{"formula": "melt-quenched amorphous InGaZnO₄ (quench rate 3 K/ps)", "case": "15 O atoms (those within 4 Å of the defect) at an O vacancy holding two H (charge 0; as two H on metals; the missing O was bonded to 2 In, 1 Ga and 1 Zn; nearest metals Ga at 1.7 Å, Zn at 2.0 Å, In at 2.2 Å, In at 2.6 Å and Zn at 3.3 Å)", "xc": "r2SCAN", "remark": "not checked against measurements; a learned potential made the glass", "average initial-state O 1s core-level binding energy shift relative to the same atoms in the defect-free structure [eV]": 0.08}
{"formula": "amorphous mixed oxide of indium, gallium and zinc in the atomic proportions 4:2:3", "case": "12 non-hydroxyl O atoms (those within 4 Å of the defect) at interstitial H (charge -1; as a hydroxyl; nearest metals Zn at 2.3 Å, Zn at 2.3 Å, Zn at 2.5 Å, In at 2.7 Å and In at 3.1 Å)", "xc": "r2SCAN", "remark": "not checked against measurements; a learned potential made the glass; it may ionize in a larger cell; metals trap two of the electrons, and in HSE06 such forms are almost never as stable as charge +1; without the cell's charged background, about 0.2 eV higher per unit of positive charge", "average initial-state O 1s core-level binding energy shift relative to the same atoms in the defect-free structure [eV]": -0.18}
{"formula": "amorphous In-Ga-Zn oxide (In:Ga:Zn = 10:1:1)", "case": "11 O atoms (those within 4 Å of the defect) at an O vacancy (charge +2; the missing O was bonded to 3 In and 1 Zn; nearest metals In at 2.5 Å, In at 2.5 Å, In at 2.6 Å, Zn at 2.7 Å and In at 3.3 Å)", "xc": "r2SCAN", "remark": "not checked against measurements; a learned potential made the glass; without the cell's charged background, about 0.2 eV higher per unit of positive charge", "average initial-state O 1s core-level binding energy shift relative to the same atoms in the defect-free structure [eV]": 0.11}
{"formula": "amorphous In2O3", "case": "11 O atoms (those within 4 Å of the defect) at an O vacancy (charge +2; the missing O was bonded to 4 In; nearest metals In at 2.2 Å, In at 2.3 Å, In at 2.3 Å, In at 2.7 Å and In at 3.6 Å)", "xc": "r2SCAN", "remark": "not checked against measurements; a learned potential made the glass; includes a lasting rearrangement of the glass; without the cell's charged background, about 0.2 eV higher per unit of positive charge", "average initial-state O 1s core-level binding energy shift relative to the same atoms in the defect-free structure [eV]": 0.10}
{"formula": "amorphous mixed oxide of indium, gallium and zinc in the atomic proportions 5:1:6", "case": "13 non-hydroxyl O atoms (those within 4 Å of the defect) at interstitial H (charge +1; as a hydroxyl; nearest metals Zn at 2.4 Å, Zn at 2.4 Å, In at 2.5 Å, Zn at 2.8 Å and In at 2.9 Å)", "xc": "r2SCAN", "remark": "not checked against measurements; a learned potential made the glass; without the cell's charged background, about 0.2 eV higher per unit of positive charge", "average initial-state O 1s core-level binding energy shift relative to the same atoms in the defect-free structure [eV]": 0.05}
{"formula": "amorphous In-Ga-Zn oxide (In:Ga:Zn = 3:1:1)", "case": "12 O atoms (those within 4 Å of the defect) at an O vacancy (charge 0; the missing O was bonded to 3 In; nearest metals In at 1.9 Å, In at 1.9 Å, In at 2.0 Å, Ga at 3.5 Å and In at 3.8 Å)", "xc": "r2SCAN", "remark": "not checked against measurements; a learned potential made the glass", "average initial-state O 1s core-level binding energy shift relative to the same atoms in the defect-free structure [eV]": 0.07}
{"formula": "In-Zn-O in the amorphous phase (In:Zn at. ratio 2:1)", "case": "14 non-hydroxyl O atoms (those within 4 Å of the defect) at interstitial H (charge +1; as a hydroxyl; nearest metals Zn at 2.3 Å, In at 2.6 Å, In at 2.7 Å, In at 2.8 Å and In at 2.8 Å)", "xc": "r2SCAN", "remark": "not checked against measurements; a learned potential made the glass; without the cell's charged background, about 0.2 eV higher per unit of positive charge", "average initial-state O 1s core-level binding energy shift relative to the same atoms in the defect-free structure [eV]": 0.15}
{"formula": "In-Ga-O in the amorphous phase (In:Ga at. ratio 1:1)", "case": "14 non-hydroxyl O atoms (those within 4 Å of the defect) at interstitial H (charge -1; as a hydroxyl; nearest metals Ga at 2.4 Å, Ga at 2.5 Å, Ga at 2.5 Å, Ga at 2.8 Å and In at 2.9 Å)", "xc": "r2SCAN", "remark": "not checked against measurements; a learned potential made the glass; it may ionize in a larger cell; metals trap two of the electrons, and in HSE06 such forms are almost never as stable as charge +1; includes a lasting rearrangement of the glass; without the cell's charged background, about 0.2 eV higher per unit of positive charge", "average initial-state O 1s core-level binding energy shift relative to the same atoms in the defect-free structure [eV]": -0.16}
{"formula": "amorphous Ga2O3", "case": "10 O atoms (those within 4 Å of the defect) at interstitial H (charge -1; as H on metal; nearest metals Ga at 1.5 Å, Ga at 2.3 Å, Ga at 3.0 Å, Ga at 3.4 Å and Ga at 3.5 Å)", "xc": "r2SCAN", "remark": "not checked against measurements; a learned potential made the glass; usually not the lowest form at this charge; includes a lasting rearrangement of the glass; without the cell's charged background, about 0.2 eV higher per unit of positive charge", "average initial-state O 1s core-level binding energy shift relative to the same atoms in the defect-free structure [eV]": -0.04}
{"formula": "amorphous mixed oxide of indium, gallium and zinc in the atomic proportions 1:1:2", "case": "10 non-hydroxyl O atoms (those within 4 Å of the defect) at interstitial H (charge -1; as a hydroxyl; nearest metals Ga at 2.5 Å, Zn at 2.8 Å, In at 2.9 Å, Ga at 3.0 Å and Zn at 3.3 Å)", "xc": "r2SCAN", "remark": "not checked against measurements; a learned potential made the glass; metals trap two of the electrons, and in HSE06 such forms are almost never as stable as charge +1; includes a lasting rearrangement of the glass; without the cell's charged background, about 0.2 eV higher per unit of positive charge", "average initial-state O 1s core-level binding energy shift relative to the same atoms in the defect-free structure [eV]": 0.05}
{"formula": "In-Ga-O in the amorphous phase (In:Ga at. ratio 1:5)", "case": "13 non-hydroxyl O atoms (those within 4 Å of the defect) at interstitial H (charge -1; as a hydroxyl; nearest metals Ga at 2.5 Å, In at 2.6 Å, Ga at 2.7 Å, Ga at 3.0 Å and Ga at 3.1 Å)", "xc": "r2SCAN", "remark": "not checked against measurements; a learned potential made the glass; metals trap two of the electrons, and in HSE06 such forms are almost never as stable as charge +1; without the cell's charged background, about 0.2 eV higher per unit of positive charge", "average initial-state O 1s core-level binding energy shift relative to the same atoms in the defect-free structure [eV]": -0.12}
{"formula": "amorphous mixed oxide of indium, gallium and zinc in the atomic proportions 1:1:4", "case": "84 O atoms, quenched sample no. 3, free of defects", "xc": "r2SCAN", "remark": "not checked against measurements; a learned potential made the glass", "site-averaged initial-state O 1s core-electron binding energy (CEBE) shift in the 1 In + 1 Ga + 2 Zn coordination environment (7 sites, zero at the mean of all O) [eV]": 0.26, "mean initial-state O 1s core-level shift (CLS) of the 18 sites with 1 In and 3 Zn nearest neighbours, relative to the mean binding energy of all O sites [eV]": -0.01, "average initial-state chemical shift in O 1s binding energy for the 14 sites that are 4-fold coordinated by zinc, referenced to the mean over all oxygen sites [eV]": -0.06}
{"formula": "amorphous In-Ga-Zn oxide (In:Ga:Zn = 5:1:3)", "case": "13 O atoms (those within 4 Å of the defect) at an O vacancy (charge +2; the missing O was bonded to 1 Ga and 2 Zn; nearest metals Zn at 2.4 Å, Ga at 2.5 Å, Zn at 2.7 Å, Zn at 3.0 Å and Zn at 3.4 Å)", "xc": "r2SCAN", "remark": "not checked against measurements; a learned potential made the glass; includes a lasting rearrangement of the glass; without the cell's charged background, about 0.2 eV higher per unit of positive charge", "average initial-state O 1s core-level binding energy shift relative to the same atoms in the defect-free structure [eV]": 0.07}
{"formula": "amorphous mixed oxide of indium, gallium and zinc in the atomic proportions 2:1:1", "case": "99 O atoms, quenched sample no. 5, free of defects", "xc": "r2SCAN", "remark": "not checked against measurements; a learned potential made the glass", "mean initial-state O 1s core-level shift (CLS) of the 16 sites with 2 In and 1 Ga nearest neighbours, relative to the mean binding energy of all O sites [eV]": -0.11, "site-averaged initial-state O 1s core-electron binding energy (CEBE) shift in the 2 In + 1 Ga + 1 Zn coordination environment (7 sites, zero at the mean of all O) [eV]": 0.11, "mean initial-state O 1s core-level shift (CLS) of the 4 sites with 2 In and 1 Zn nearest neighbours, relative to the mean binding energy of all O sites [eV]": -0.31, "mean initial-state O 1s core-level shift (CLS) of the 11 sites with 2 In and 2 Zn nearest neighbours, relative to the mean binding energy of all O sites [eV]": 0.20, "average initial-state chemical shift in O 1s binding energy for the 7 sites that are 3-fold coordinated by indium, referenced to the mean over all oxygen sites [eV]": -0.46, "mean initial-state O 1s core-level shift (CLS) of the 6 sites with 3 In and 1 Ga nearest neighbours, relative to the mean binding energy of all O sites [eV]": 0.30}
{"formula": "amorphous In-Ga-Zn oxide (In:Ga:Zn = 1:2:1)", "case": "12 non-hydroxyl O atoms (those within 4 Å of the defect) at interstitial H (charge -1; as a hydroxyl; nearest metals Ga at 2.3 Å, Zn at 2.3 Å, In at 2.6 Å, Ga at 2.8 Å and Ga at 3.0 Å)", "xc": "r2SCAN", "remark": "not checked against measurements; a learned potential made the glass; it may ionize in a larger cell; metals trap two of the electrons, and in HSE06 such forms are almost never as stable as charge +1; without the cell's charged background, about 0.2 eV higher per unit of positive charge", "average initial-state O 1s core-level binding energy shift relative to the same atoms in the defect-free structure [eV]": -0.05}
{"formula": "amorphous mixed oxide of indium, gallium and zinc in the atomic proportions 2:1:2", "case": "12 O atoms (those within 4 Å of the defect) at an O vacancy (charge 0; the missing O was bonded to 2 In and 2 Zn; nearest metals In at 2.0 Å, In at 2.2 Å, Zn at 2.6 Å, Zn at 3.1 Å and In at 3.7 Å)", "xc": "r2SCAN", "remark": "not checked against measurements; a learned potential made the glass; it may ionize in a larger cell", "average initial-state O 1s core-level binding energy shift relative to the same atoms in the defect-free structure [eV]": -0.01}
{"formula": "In-Ga-O in the amorphous phase (In:Ga at. ratio 2:1)", "case": "14 non-hydroxyl O atoms (those within 4 Å of the defect) at interstitial H (charge +1; as a hydroxyl; nearest metals Ga at 2.4 Å, In at 2.4 Å, Ga at 2.6 Å, Ga at 2.6 Å and In at 2.8 Å)", "xc": "r2SCAN", "remark": "not checked against measurements; a learned potential made the glass; includes a lasting rearrangement of the glass; without the cell's charged background, about 0.2 eV higher per unit of positive charge", "average initial-state O 1s core-level binding energy shift relative to the same atoms in the defect-free structure [eV]": 0.05}
{"formula": "amorphous mixed oxide of indium, gallium and zinc in the atomic proportions 3:1:2", "case": "11 non-hydroxyl O atoms (those within 4 Å of the defect) at interstitial H (charge -1; as a hydroxyl; nearest metals In at 2.6 Å, In at 2.7 Å, In at 3.0 Å, In at 3.0 Å and In at 3.1 Å)", "xc": "r2SCAN", "remark": "not checked against measurements; a learned potential made the glass; the structure isn't a minimum in HSE06; it may ionize in a larger cell; metals trap two of the electrons, and in HSE06 such forms are almost never as stable as charge +1; includes a lasting rearrangement of the glass; without the cell's charged background, about 0.2 eV higher per unit of positive charge", "average initial-state O 1s core-level binding energy shift relative to the same atoms in the defect-free structure [eV]": -0.13}